Computed values

The phosphorus interstitial in scandium trialuminide [Pm-3m] (most stable site, P next to 5 Al and 4 Sc, host Al displaced off the lattice sites, P taken from P2 gas) was studied in PBEsol on rescaled r²SCAN geometries (remark: not checked against measurements), where its solution energy without ZPE correction equals 0.78 eV and its impurity solution energy after r2SCAN zero-point correction equals 0.81 eV.
Within r²SCAN+rVV10, polar orthorhombic (Pca21) HfO2 with Ti on 6.25% of the cation sites ((001) film at -2% biaxial strain, one quasi-random Hf30Ti2O64 cell, uniform polarization reversal with oxygen crossing the cation planes, through Pbcm) is found to have a mean anion travel with respect to the cation sublattice of 0.669 Å and a path-averaged dynamical charge of the anion of -1.98 e.
A Zn atom (bonded to 4 O; 2.85 Å from the defect) at an O vacancy (charge 0; the missing O was bonded to 1 In and 2 Zn; nearest metals In at 1.8 Å, Zn at 1.8 Å, Zn at 2.2 Å, Zn at 2.8 Å and In at 3.4 Å) in amorphous indium gallium zinc oxide with an atomic ratio of In:Ga:Zn = 1:1:2 was studied in LAK on r²SCAN geometries (remark: such values missed their lab check; a learned potential made the glass; the sign means little, as η is near 1), where its C_Q(⁶⁷Zn) equals 11.4 MHz.
Within DFT-HSE06, a vacant titanium site in rutile titanium dioxide (charge 0, spin 1, about C1 symmetry, nucleus: O with 2 Ti at 1.79 to 1.81 Å, 2.45 Å from the atom with the most spin) (remark: the state is in doubt) is found to have a spin-up minus spin-down p occupation in the atom's PAW sphere of 0.020 electrons.
Within ωB97X-D3(BJ), gaseous S(O)H2 (name: dihydridooxosulfur) is found to have an energy of zero-point vibrations of 0.586 eV.
Within r²SCAN + spin-orbit coupling, hafnium diarsenide [Pnma] (crystal structure from r2SCAN, cell edges b, a, c in order of increasing length) is found to have a ρλ along the a axis at constant λ of 69.8 ×10⁻¹⁶ Ω m², a b-axis ρ₀λ figure of merit in the constant-mean-free-path approximation of 109 ×10⁻¹⁶ Ω m², a resistivity–mean free path product for transport along c, constant-λ approximation of 183 ×10⁻¹⁶ Ω m² and a ρ×λ figure of merit (constant mean free path, from the isotropic average of the conductivity tensor) of 104 ×10⁻¹⁶ Ω m².
an O vacancy holding one H in amorphous InGaZnO4 (cooled at 270 K/ps) (charge +1, with H bonded to Ga at 1.80 Å, In at 1.96 Å, and 2.54 Å from the nearest O) was studied in DFT-r2SCAN (remark: a learned potential made the glass; this method's wavenumbers just missed their lab check), where its highest harmonic wavenumber of H equals 1340 cm⁻¹ and its net atomic charge of H from Bader analysis equals -0.47 e.
gaseous PO2F (name: fluorodioxophosphorus) was studied in ωB97X-D3(BJ), where its P partial atomic charge (Hirshfeld) equals 0.69 e, its Hirshfeld charge on each O atom equals -0.31 e and its F partial atomic charge (Hirshfeld) equals -0.07 e.